Formula, Symmetry, Method, Remark, Energy of mixing from Ag2BiAsO6 and Li2BiAsO6 in the C2 structure [meV/atom]
LiAgBiAsO₆, R3, WC, doubtful: it includes the strain energy of another functional's geometry, 4.175